Simulation summary

We ran r2SCAN+rVV10 on a slab model of the tetragonal ZrO$_{2}$ (112) surface (P42/nmc, free-standing, 8 cation layers) (indexed on a 3.6 × 3.6 × 5.2 Å cell, 2×1 cell, bare) (remark: not checked against measurements; it may have no barrier to the lower form; only metastable) and found that its mean bond length in cation layer 1 (counted from the surface, mean of both faces) is 2.090 Å, its mean bond length in cation layer 2 (counted from the surface, mean of both faces) is 2.117 Å, its mean bond length in cation layer 3 (counted from the surface, mean of both faces) is 2.163 Å and its mean bond length in cation layer 4 (counted from the surface, mean of both faces) is 2.148 Å.
When a cubic HfO$_{2}$ (111) slab model (space group P-43m, 5 cation layers, no substrate) (at -4.5% biaxial strain, bare, held to its symmetry) is calculated with r2SCAN+rVV10 (remark: not checked against measurements; keeps its phase only while its symmetry is held), the mean bond length in cation layer 1 (counted from the polarization's positive face) is 2.141 Å, the mean bond length in cation layer 2 (counted from the polarization's positive face) is 2.136 Å, the mean bond length in cation layer 3 (counted from the polarization's positive face) is 2.138 Å, the mean bond length in cation layer 4 (counted from the polarization's positive face) is 2.137 Å and the mean bond length in cation layer 5 (counted from the polarization's positive face) is 2.152 Å.
We ran r2SCAN+rVV10 on a vacuum-separated Hf$_{0.5}$Zr$_{0.5}$O$_{2}$ (-111) slab containing 2 cation layers and constructed from the monoclinic structure (space group P21/c) (Hf and Zr in alternate planes, in-plane lattice relaxed, with areas as cut, bare) (remark: not checked against measurements) and found that its mean bond length in cation layer 1 (counted from the face with the higher vacuum level) is 2.102 Å and its mean bond length in cation layer 2 (counted from the face with the higher vacuum level) is 2.103 Å.